1. CrMoIr2 in P2/m, No. 10: GGA-PBEsol mean distance from the Mo site to its 12 nearest neighbours 2.700 Å
2. MoPd6Au2 in C2/m, No. 12: GGA-PBEsol mean distance from the Mo site to its 12 nearest neighbours 2.755 Å